Computed values

Crystal, Symmetry, System, Method, Remark, Result, experiment
hexagonal intermetallic Ca₂RuGa₃, "P6₃/mmc, #194", (112̄0) face, r²SCAN, -, γ_surf 1.00 J/m², -
monoclinic barium bismuth oxide Ba₈Bi₄O₃, "C2, #5", (112̄) face, r2SCAN+rVV10, may be polar, γ_surf 0.48 J/m², -
Rh2O3, Pbcn, -, DD-r2SCANH with spin-orbit coupling, -, theoretical energy band gap 1.67 eV, "Rh2O3 (I, R-3c): band gap 1.4 eV"
orthorhombic magnesium scandium chromium sulfide MgScCrS₄, "Imma, #74", pair: Cr Sc, a learned potential, -, "ML-potential energy change for the most favourable interchange of two atoms (ML-relaxed cells, not DFT-relaxed) -0.25 eV; energy above the parent crystal of the most favorable other chemical ordering, from a machine-learning interatomic potential in cells optimized by it and not by DFT (smallest cells, or any if clearly below the parent) -15 meV/atom", -
rhombohedral Pb₄Zr₃TeO₁₃, "R3m, #160", (202̄5) face, r2SCAN+rVV10, -, γ_surf 1.18 J/m², -
monoclinic BiSb₃F₂₀, "C2, #5", -, r2SCAN+D4, -, V/N 13.8 Å³/atom, -
ilmenite-type MgSnO₃, -, -, ensemble Monte Carlo (on r2SCAN's valleys corrected by HSE06), -, maximum of the electron velocity–field curve 2.369 10⁷ cm/s; electric field to reach 90% of the maximum electron drift velocity 410 kV/cm; MC-simulated electron mobility μ_n along the applied field 280 cm²/Vs; average electron energy at 100 kV/cm 0.056 eV; electron ⟨v⟩ over the first 50 nm travelled at F = 100 kV/cm 1.14 10⁷ cm/s; electron drift velocity at 100 kV/cm 1.22 10⁷ cm/s, -
tetragonal calcium iron vanadium oxide Ca₃₀FeVO₃₂, "P4/mmm, #123", -, r2SCAN+U, -, K_0 119 GPa, -
tetragonal intermetallic Ta₄Nb₄Ru, "I4/mmm, #139", -, r2SCAN+rVV10, -, ΔH_f -0.17 eV/atom, -
tetragonal intermetallic Ho₂Hg, "I4/mmm, #139", -, rev-vdW-DF2, -, V/N 26.5 Å³/atom, -
Sr2La2O5, Cmce, -, the Bethe-Salpeter equation (on r2SCAN's bands), -, lowest singlet exciton binding energy from the Bethe–Salpeter equation 0.626 eV; E(first bright exciton) − E(S_1) 29 meV; energy difference ΔE between the first non-dark singlet state and the lowest singlet state 0.000 meV; total oscillator strength of the lowest bright exciton 0.13 per nm³; first bright exciton's oscillator strength in its most strongly absorbed polarisation 0.4 per nm³; singlet–triplet energy gap ΔE_ST 26.9 meV, -
cubic CaTiO₃, -, (211) face, r²SCAN, perhaps lowered by a distortion, γ_surf 1.10 J/m², -
orthorhombic terbium osmium boride TbOsB₂, "Pnma, #62", -, r²SCAN, -, calculated density 12.32 g/cm3; energy relative to competing phases -8 meV/atom; D(E_F) 0.38 per eV per atom, -
rhombohedral Sc₆SbO₁₂, "R3̄, #148", -, r²SCAN, -, V/N 11.4 Å³/atom, -
Au3In2, P-3m1, (01-11) surface, r2SCAN+rVV10, -, WF 4.42 eV, -
triclinic lead titanium oxide Pb₅Ti₅O₁₄, "P1, #1", -, phonons at Γ and the response to a field (r2SCAN+U), -, static dielectric constant ε_s (AMSET input) 44.8; effective polar-optical-phonon (POP) energy 45 meV, -
η-Ti₄Ni₂O, -, -, r²SCAN, -, modulus of rigidity (G) 100 GPa; E-modulus 251 GPa, "Ti4Ni2O (phase not stated): Young's modulus 261.9 GPa (reaction phase in brazed joint, nanoindentation)"
monoclinic Sc₆AsS₃, "P2₁/m, #11", -, r²SCAN, -, K_0 88 GPa, -
Li2(OH)I, Pnma, -, HSE06+D3, -, ΔH_f -1.55 eV/atom, -
rhombohedral Cd₄TeS₃, "R3m, #160", -, r²SCAN, -, total magnetic moment per atom 0.00 μB/atom, -
monoclinic yttrium aluminum nitride YAl₃N₄, "Cm, #8", -, r²SCAN, -, "r2SCAN phonon thermal conductivity in the a direction at 300 K from Boltzmann transport theory 22.96 W/mK; BTE-calculated b-direction phonon thermal conductivity κ_ph at 300 K in r2SCAN 43.20 W/mK; c-axis κ_lat at 300 K from first-principles Boltzmann transport (r²SCAN) 20.48 W/mK; phonon mean free path at which the normalized cumulative κ_L reaches 0.5 (BTE with r2SCAN, T = 300 K) 58.4 nm; Tr(κ_L)/3 of the isotopically pure material at 300 K (BTE, r2SCAN functional) 28.45 W/mK; four-phonon scattering fraction for heat-carrying modes at 300 K from the Boltzmann transport equation with r2SCAN 2.0 %", -
tetragonal tin sulfide Sn₄S₅, "I4/m, #87", (101) face, r2SCAN+rVV10, perhaps lowered by a distortion, γ_surf 0.28 J/m², -
monoclinic intermetallic Na₃HgBi, "P2₁/m, #11", (101) face, r2SCAN+rVV10, -, WF 2.39 eV, -
tetragonal copper nitride CuN₃, "I4₁/amd, #141", -, HSE06+D3, -, theoretical direct band gap 2.71 eV; calculated density 3.33 g/cm3; energy relative to competing phases 698 meV/atom, "CuN3 (I41/a): band gap 4.17 eV, density 3.26 g/cm³ (293 K)"